Within rev-vdW-DF2, an ordered monolayer of the phosphonic acid C8H19O3P (R-PO(OH)2 → RPO3* + H2, R = octyl) on bare Ir(111) (5.24 molecules per nm², 1 per cell) (remark: not checked against measurements) is found to have a work function Φ of the uncoated substrate of 5.79 eV. Within HSE06, an interstitial Ar atom (Ar_i) in Bi3SbTe6 (R-3m) (an ordered alloy) is found to have a shortest Ar–Te separation, defect charge 0 of 3.16 Å. The band of the O-H stretch of OH bonded to three Mg (9 modes per cell) at the reacting site before the step O-H* + Hf(NMe2)4 → O-Hf(NMe2)3* + HNMe2 on hydroxylated MgO(111) at a bridging-OH coverage of 13.1 per nm² (0.9 nm² cell) was studied in r²SCAN+rVV10, where its average interatomic distance in the bonds that stretch equals 0.954 Å and its Cartesian interatomic force constant along the bond equals 52.6 eV/Å². A surface Si atom (bonded to 4 Ni and Si, and to N of the adsorbate; 0.2 Å above the adsorbate-free surface's top heavy atom) beside intact adsorbed Ta(NMe2)5 on bare (010) surface of NiSi (space group Pnma, b < a and b < c) (coverage 0.44 per nm²) was studied in r²SCAN on r²SCAN+rVV10 geometries (remark: the thin slab distorts; the surface is metastable, as it has a lower form; at best metastable, as a reacted form is lower), where its initial-state Bader charge of Si (no core hole) equals 0.72 e and its Bader charge on Si in the core-hole state, including the charge of the hole equals 0.03 e.